Computed values

HSEsol run on MnFePt6Ni (space group Fmm2) (remark: doubtful: it includes the strain energy of another functional's geometry) finished: mixing enthalpy with respect to Fmmm Mn2Pt6Ni and Fmmm Fe2Pt6Ni = -3.011 meV atom⁻¹